Computed values

According to LDA, InSn7 (I-42m) has a formation energy from the elements of 0.1 eV per atom.
According to r2SCAN, Al6AsPS4 (C2/m) has a cell volume per atom of 17 Å3/atom.
At the LDA level, La2Pd2ZnHgGa4 (C222) (remark: doubtful: it includes the strain energy of another functional's geometry) shows a formation energy from the elements of -0.6 eV per atom.
According to HSE06, YPt2Pd (P4/mmm) has a formation energy from the elements of -1.1 eV per atom.
At the PET-OMat-S (machine-learned potential) level, wurtzite ZnO (P63mc) (+3% shear strain between [1-100] and [11-20]) shows an energy relative to the unstrained structure of 1.473 meV/atom and a shear stress component of 1.262 GPa.
According to SCAN+rVV10, Sr6ZrO8 (Fm-3m) (at p = 8 GPa) has a cell volume per atom of 16 Å3/atom.
At the PBEsol level, SrRh2Zn (R-3m) shows a C13 of 16.02 GPa, a C33 of 116.1 GPa, a C44 of 9.39 GPa, a direction-averaged Drude plasma frequency of 2.424 eV, a ħω_p,ab of 2.851 eV and a Drude plasma energy ħω_p along the c axis of 1.171 eV.
At the PBEsol level, WVSiGe3 (Amm2) shows a cell volume per atom of 14 Å3/atom.